the orthorhombic PbCl2(101)/tetragonal AgInSe2(110) heterojunction was studied in r²SCAN+rVV10 with HSE06 band edges, where its valence band step from AgInSe2 to PbCl2 equals -2.41 eV.
rhombohedral MoS2(0001)/cubic ZnTe(111)B was studied in r²SCAN+rVV10, where its work of separation W_sep equals 0.15 J/m², its minimum interfacial distance equals 2.43 Å and its dipole-induced potential shift at the interface equals -0.81 eV.
cubic NaI(100)/cubic LiZnN(100) was studied in r²SCAN+rVV10, where its work of separation W_sep equals 0.18 J/m², its minimum interfacial distance equals 2.43 Å and its dipole-induced potential shift at the interface equals -0.09 eV.
Within r²SCAN+rVV10, Pmn21 Cu3AsS4(010) on P63/m Si3N4(10-10) is found to have a work of separation W_sep of 1.36 J/m², a minimum interfacial distance of 1.70 Å and a dipole-induced potential shift at the interface of -0.51 eV.
Within r²SCAN+rVV10, the Ti(0001)–WSi2N4 monolayer interface is found to have an unrelaxed interfacial cleavage energy of 1.316 J/m², an interfacial spacing of 2.243 Å, a WF of the contact of 4.676 eV and a ΔE_vac on adding the sheet of -1.055 eV.
I4/mcm TlInTe2(110) on R3m InSe(0001) was studied in r²SCAN+rVV10, where its work of separation W_sep equals 0.22 J/m², its minimum interfacial distance equals 3.58 Å and its dipole-induced potential shift at the interface equals -0.09 eV.
amorphous SiO2/largely crystalline HfO2 with an oxide layer of 75% Ge and 25% Y was studied in r²SCAN (remark: a learned potential made the glass), where its V_t shift equals -0.084 V, its thickness gain equals 2.658 Å and its energy difference ΔE per cation relative to the parent oxide crystal equals 0.184 eV.
the Ni(111)–SnS monolayer interface was studied in r²SCAN+rVV10, where its unrelaxed interfacial cleavage energy equals 1.404 J/m², its interfacial spacing equals 2.293 Å, its WF of the contact equals 4.997 eV and its ΔE_vac on adding the sheet equals -1.075 eV.
rhombohedral GeSb2Te4(0001)/TiO2(101) (I41/amd) was studied in r²SCAN+rVV10, where its work of separation W_sep equals 0.27 J/m², its minimum interfacial distance equals 3.03 Å and its dipole-induced potential shift at the interface equals -0.55 eV.
Within r²SCAN+rVV10 with HSE06 band edges, hexagonal SrAg5(10-10)/orthorhombic PdSe2(001) (remark: this method failed a lab check: a barrier's change between two metals on one substrate) is found to have a φ_Bp of 0.31 eV.
Within r²SCAN+rVV10, hexagonal TaB2(10-11)/cubic RbCl(100) (remark: this method failed a lab check: work of separation) is found to have a work of separation W_sep of 0.35 J/m².
Within r²SCAN+rVV10, tetragonal Ba2ZnN2(001)/monoclinic As2Se3(010) is found to have a work of separation W_sep of 0.74 J/m², a minimum interfacial distance of 3.28 Å and a dipole-induced potential shift at the interface of -2.41 eV.